beta-SiC, Fe interstitial (Fe_i) by DFT-HSE06 (remark: a lower state may be missing; a further charge may be stable; this method missed its lab check) => most positive thermodynamically stable charge state 2 e, minimum stable charge state 0.00 e
amorphous Ta2O5 with 4.7 OH per nm², tetrakis(dimethylamido)hafnium adsorbed on a full inhibitor layer of ethanol (bound by EtOH + OH* → C2H5O* + H2O; 4.7 per nm²), less one molecule per cell,, 1.27 nm² cell, gas at 10 Pa by transition-state theory on rev-vdW-DF2//r2SCAN+rVV10 (remark: not checked against measurements; one patch of a glass that a learned potential made; the slab has a lower form; with estimated vibrations) => log10 of the fractional coverage of physisorbed or chemisorbed intact molecules in equilibrium with the gas at 250 °C, not counting reactions -7.2
gaseous Cr(CO)4⁻, doublet, anion of: tetracarbonylchromium by B2GP-PLYP-D3(BJ)//ωB97X-D3(BJ) (remark: spin-contaminated) => change in electronic energy from doublet to quartet 1.35 eV
monoclinic ZrO2(-111) hydroxylated to 4.5 bridged OH groups/nm², N atom (in C11H24HfN3; bonded to 2 C and Hf; N-C 1.44 to 1.45 Å, N-Hf 2.04 Å) of reacted HfCp(NMe2)3 (turned into C11H24HfN3 (with H from the slab, on O)), surface coverage 0.75 nm⁻² by r2SCAN on r2SCAN+rVV10 geometries (remark: other products may be lower) => ground-state Bader charge of N -1.27 e, Bader charge on core-ionised N, counting the hole's positive charge -1.20 e, ΔN_Bader of the adsorbate (core-hole state minus ground state, overestimates charge transfer) 0.12
gas-phase cleavage of WO2(NH2)2⁺ into WO2(NH2) and NH2 with charge retention on NH2 by ωB97M-V//ωB97X-D3(BJ) (remark: not checked against measurements) => ΔE of dissociation at 0 K 5.49 eV
β-Si3N4(0001) with 6.0 NH2 and 6.0 NH per nm², band of the N-H stretch of weakly hydrogen-bonded NH bonded to two Si (one mode per cell) at the reacting site before the step N-H* + SiMe3Cl → N-SiMe2Cl* + CH4, 1.5 nm² cell by DFT-PBEsol (remark: not checked against measurements) => infrared band strength per cell for out-of-plane polarisation 18 km/mol
α-quartz GeO2 (P3121), vacancy of O next to a vacancy of O, charge +1, spin 1/2, about C1 symmetry, nucleus: Ge with 3 O at 1.76 to 1.77 Å and 1 Ge at 2.56 Å, 2.56 Å from the atom with the most spin by DFT-HSE06 (remark: this charge is never the stable one) => CQ(⁷³Ge) 24.6 MHz, EFG asymmetry parameter η 0.64, spin-up minus spin-down electron count in the atom's Voronoi cell 0.182 electrons, s-projected spin magnetization within the atom's PAW sphere 0.073 electrons, atomic p spin population ρp (PAW sphere) 0.068 electrons, d-orbital spin population in the atom's PAW sphere 0.003 electrons
TiSi2 (Cmcm, No. 63), off-center substitutional O at the Si site, Wyckoff 4c site of Si, shortest interatomic distance 2.38 Å (to Si) by r2SCAN + defect scattering theory (remark: not checked against measurements) => Tr(Δρ0)/(3c) (c → 0) 38.7 μΩ cm per at.%, a-axis residual resistivity per atomic percent in the dilute limit 28.2 μΩ cm per at.%, dilute-limit defect resistivity per at.% for current along b 64.5 μΩ cm per at.%, Δρ0,c per at.% in the dilute limit 23.6 μΩ cm per at.%